Calculated properties

When Ca2NiCuSn4 (space group Amm2) is calculated with r2SCAN, the absorptive part ε2 of the interband dielectric function averaged from 800 to 2500 nm is 24.
We ran r2SCAN on RhIr7 (space group Fm-3m) and found that its rigidity modulus is 229 GPa, its E is 569 GPa, its lateral contraction ratio ν is 0.24, its density ρ is 21.3 g cm⁻³, its bulk modulus is 367 GPa and its universal anisotropy index A^U is 0.19.
We ran r2SCAN+rVV10 shifted to the HSE06 gap on PuHCl5 (space group C2/c) and found that its calculated absorption onset energy minus bandgap is 0.11 eV, its energy at which direct absorption first reaches 10 per micrometre is 3.28 eV, its direct-transition absorption coefficient α(589 nm) is 0.00 per μm and its theoretical maximum power conversion efficiency of a 0.5 μm thick solar cell from direct absorption is 11.7 %.
When AlGa4Cu3La2 (space group P-4m2) is calculated with r2SCAN, the C11 is 169 GPa, the C12 is 31.4 GPa, the C13 is 71.1 GPa, the C33 is 136 GPa, the C44 is 63.6 GPa and the C66 is 41.5 GPa.
When Rb3KBr4 (space group Cmmm) is calculated with r2SCAN+rVV10, the calculated electronic band gap is 4.89 eV.
We ran r2SCAN on Ir4MgB4 (space group P42/nmc) and found that its mean atoms-in-molecules (AIM) charge on Mg is 1.70 e, its mean atoms-in-molecules (AIM) charge on Ir is -0.56 e and its mean atoms-in-molecules (AIM) charge on B is 0.14 e.
When Cu2IrBa (space group R-3m) is calculated with r2SCAN, the mean atoms-in-molecules (AIM) charge on Ba is 1.27 e, the mean atoms-in-molecules (AIM) charge on Ir is -1.05 e and the mean atoms-in-molecules (AIM) charge on Cu is -0.11 e.
When MnMo2Nb3 (space group Cmmm) is calculated with r2SCAN, the magnetic moment per atom is 0.00 Bohr magnetons per atom.
When Ru2MgLaGe2 (space group P4mm) is calculated with r2SCAN, the La-5d N(EF) per eV per La atom is 0.57, the La-4f N(EF) per eV per La atom is 0.068, the Ru-4d N(EF) per eV per Ru atom is 0.42, the Ge-4s N(EF) per eV per Ge atom is 0.021 and the Ge-4p N(EF) per eV per Ge atom is 0.24.
When CrInF4 (space group C2/m) is calculated with HSE06, the calculated minimum direct band gap is 2.24 eV.
We ran r2SCAN on SnGaRh4Mg2 (space group P4/mmm) and found that its main component Vzz of the EFG tensor at Sn is 0.75 ×10²¹ V/m² and its EFG asymmetry parameter η at the Sn site is 0.00.
We ran r2SCAN on Zr3BBi (space group Cmcm) and found that its main component Vzz of the EFG tensor at B is 0.26 ×10²¹ V/m², its EFG asymmetry parameter η at the B site is 0.20, its absolute value of the nuclear quadrupole coupling constant of boron is 0.259 MHz, its highest B NQR frequency is 0.131 MHz, its main component Vzz of the EFG tensor at Bi is 12.3 ×10²¹ V/m² and its EFG asymmetry parameter η at the Bi site is 0.38.